DFT results

formula	symmetry	system	method	electronic DOS in a window of about ±0.4 eV centered on the Fermi energy [states/eV per atom]
Ba2Cu4SnGe3	P-4m2	neutral Cu-on-Ge antisite (4-fold site), 30-atom cell	BEEF-vdW	0.508